Calculated properties

Within transition-state theory on rev-vdW-DF2//r2SCAN+rVV10 (no better than guessing on published processes), the initial uptake of tetrakis(dimethylamido)hafnium with no inhibitor on bare W(110) versus hydroxylated monoclinic HfO2(-111), with 2.3 terminal OH and 2.3 bridging OH per nm² (under 10 Pa of precursor) (remark: this method missed its lab check on sticking probabilities; first steps on ideal surfaces, not a film's selectivity; this approach missed its lab check on selectivity; uptake on W(110) may be too high; uptake on crystalline HfO2 may be too high) is found to have a log10 of the uptake rate on W(110) over that on crystalline HfO2 (150 °C) of 0.0, a log10 of the uptake rate on W(110) over that on crystalline HfO2 (250 °C) of 0.0 and a log10 of the uptake rate on W(110) over that on crystalline HfO2 (350 °C) of 0.0.